First-principles data

Formula, Symmetry, System, Functional, Result
BaNbSbO6, No. 163, -, r2SCAN, hull distance 47 meV atom⁻¹; cohesive energy 5.67 eV/atom; density ρ 5.23 g/cm³; spin-orbit-corrected formation energy per atom -2.547 eV/atom
Gd2W2O9, No. 14, T = 600 K, r2SCAN, κ_L 1.7 W m-1 K-1; lattice thermal conductivity κ_l in the absence of isotopic disorder 1.8 W m-1 K-1; lattice thermal conductivity at a crystallite size of 100 nm 1.6 W m-1 K-1; lattice contribution to the thermal diffusivity 0.57 mm²/s; constant-volume volumetric heat capacity ρc_v 3.07 MJ/(m³ K); heat-capacity-weighted anharmonic linewidth-to-frequency ratio in percent 5.4
SrLaPd4In2, No. 187, -, r2SCAN, median phonon energy weighted by contribution to the resistivity at 77 K 8.3 meV
Hg2CdZnS4, No. 121, -, r2SCAN, ΔE_f -0.54 eV/atom
La3NiAlS7, No. 173, T = 600 K, r2SCAN, cubic-to-harmonic force ratio in percent at classical thermal displacements 25; four-phonon share of heat-carrying phonon scattering in per cent 8; wave-like tunneling share of κ_L in percent 25
CuZnNiF6, No. 102, -, r2SCAN+U and HSE06, ε_s 6.1
CdCl2-type NiCl2, R-3m, at 300 K, r2SCAN+U+rVV10, κ_L along a 15 W m-1 K-1; b-direction phonon thermal conductivity k_ph 15 W m-1 K-1; lattice thermal conductivity κ_l in the c direction 1.5 W m-1 K-1
SrTa4O11, P6322, -, r2SCAN, maximum phonon frequency 908 cm^-1; DOS-weighted average phonon frequency ω_av 371 cm^-1; equivalent Debye temperature for the first phonon frequency moment 712 K; maximum phonon gap width Δω_max 30 cm^-1; energy of zero-point lattice vibrations 69.0 meV atom⁻¹; constant-volume specific heat capacity at 298 K 0.304 J/g·K
MgTa2S4, Imm2, electrons, HSE06 + SOC, peak relaxation-time-normalized power factor at 300 K with S at least 100 μV K⁻¹ in absolute value 16 ×10¹⁰ W/(m K² s)
SrGeOSe2, No. 19, T = 300 K, r2SCAN, wavenumber below which vibrational modes carry 50% of the heat current 32 cm^-1; wavenumber below which vibrational modes carry 90% of the heat current 214 cm^-1
Sr5Nb4O15, P-3m1, holes, HSE06 + SOC, "S (300 K, doping 1e+18 cm⁻³) 589 μV K⁻¹; S (300 K, doping 1e+19 cm⁻³) 393 μV K⁻¹; S (300 K, doping 1e+20 cm⁻³) 216 μV K⁻¹; S (300 K, doping 1e+21 cm⁻³) 114 μV K⁻¹"
InMoO4, No. 65, -, r2SCAN+U, percent change in lattice parameter a per 1% change in volume 0.33; per cent change in b-axis length for a unit-cell volume change of 1 per cent 0.47; percentage change in lattice constant c for a volume change of 1% 0.20